| Formula | Case | Functional | Remark | Reaction energy (from the separated reactants to the adsorbed products) [eV] | Reaction energy (from the separated reactants to the separated products) [eV] |
|---|---|---|---|---|---|
| amorphous HfO2 with 6.7 OH per 100 Å² of surface | reaction O-H* + HfCp(OMe)3 → O-Hf(OMe)3* + CpH (HfCp(OMe)3 = (cyclopentadienyl)trimethoxohafnium) at a full inhibitor layer of acetic acid (bound by AcOH + OH* → C2H3O2* + H2O; 6.7 per nm²), less one molecule per cell,, 1.19 nm² supercell | ωB97M-V//r2SCAN+rVV10 | not checked against measurements; a surface atom is drawn up, over an unknown barrier; one patch of a glass that a learned potential made | -0.60 | -0.44 |